a-SiO2 with 4.1 surface OH sites per nm², band of the O-C stretch of CH3 bonded to O (mixed with the Si-O stretch of O bonded to C and Si; the higher in wavenumber of 2 such; one mode per cell) at the reacting site after the step O-H* + SiPh(OMe)3 → O-SiPh(OMe)2* + MeOH, simulation cell of 1.5 nm² | DFT (PBEsol) (remark: not checked against measurements; one small patch, and a learned potential made the glass; the product may have lower forms; rough, from few k-points) | infrared intensity (per cell, summed over both in-plane directions) 180 km/mol
OH-covered monoclinic HfO2(-111) (2.3 terminal OH nm⁻², 2.3 bridging OH nm⁻²), band of the antisymmetric Hf-O stretch of O bonded to three Hf and Ru (mixed with the Hf-O stretch of O bonded to two Hf and Ru; the lower in wavenumber of 2 such; 2 modes per cell) at the reacting site after the step O-H* + RuCp2 → O-Ru(C5H5)* + CpH, simulation cell of 1.3 nm² | rev-vdW-DF2 (remark: not checked against measurements; the product may have lower forms) | infrared intensity (per cell, field normal to the surface) 14 km/mol
β-Si3N4(0001) with NH2 and NH coverages of 6.0 and 6.0 nm⁻², band of the bend of NH bonded to two Si (2 modes per cell) at the reacting site before the step N-H* + B2H6 → N-B2H5* + H2, simulation cell of 1.5 nm² | DFT (PBEsol) (remark: not checked against measurements) | infrared intensity (per cell, field normal to the surface) 17 km/mol
(2×1) reconstruction of clean Si(001), band of the antisymmetric Si-Cl stretch of Cl bonded to Si (2 modes per cell) at the reacting site after the step SiHCl3(g) → SiCl3* + H* (at the two atoms of one dimer (bare Ge and bare Ge)), simulation cell of 2.4 nm² | r2SCAN+rVV10 (remark: not checked against measurements; the product may have lower forms) | infrared intensity (per cell, field normal to the surface) 28 km/mol